## non-crystalline In–Ga–Zn oxide with [In]:[Ga]:[Zn] = 10:1:1, O atom (neighbours In at 2.07 Å (which has 4 O), In at 2.14 Å (5 O), In at 2.17 Å (5 O); 2.42 Å from the defect) at an O vacancy (charge 0; the missing O was bonded to 4 In; nearest metals In at 1.8 Å, In at 2.0 Å, In at 2.4 Å, In at 2.7 Å and In at 3.9 Å), broadening of 1 eV, energy axis shifted so the ZnO peak matches experiment
LAK with a full core hole on r2SCAN geometries results
remark: not checked against measurements; a learned potential made the glass
peak cross-section of the O K-edge absorption (1st of 4 peaks): 0.91 Mb
peak cross-section of the O K-edge absorption (2nd of 4 peaks): 0.59 Mb
peak cross-section of the O K-edge absorption (3rd of 4 peaks): 0.59 Mb
peak cross-section of the O K-edge absorption (4th of 4 peaks): 0.59 Mb